First-principles data

A neutral O interstitial in SrGa2O4 [Ama2] (42-atom cell) was studied in HISS, where its calculated largest spacing between adjacent energy levels near the Fermi level equals 3.626 eV, its calculated energy gap between occupied and unoccupied states equals 3.626 eV, its total magnetization of the cell equals 2 μ_B and its maximum spin magnetic moment on a single atom equals 1.468 μ_B. Measurements on undoped SrGa2O4 (phase not stated) find an optical gap of 4.7 eV (optical absorption).
Within r2SCAN+D3(BJ), a two-dimensional crystal of ScSeCl [Pmmn, #59] (1 layer thick) is found to have a conduction band minimum below the vacuum level of 4.57 eV.